formula & symmetry & functional & result \\
\hline
Ag2(NH3)4SO4 & P-42_1c & r²SCAN+rVV10 & mean atomic volume 10 Å³ per atom \\
Ba4SbAsBr2 & P2/m & r²SCAN+rVV10 shifted to the HSE06 gap & RI at 589 nm (along b) 2.73; principal refractive index at 589 nm (axis inclined 16° to c) 2.82; refractive index at 589 nm for light polarized at 36° to a 2.81 \\